Calculated properties

PBEsol run on HfN in R-3m finished: net moment = 0.00 μB per atom
HSE06 run on GeMnO₄ in I4₁md finished: net moment = 0.00 μB per atom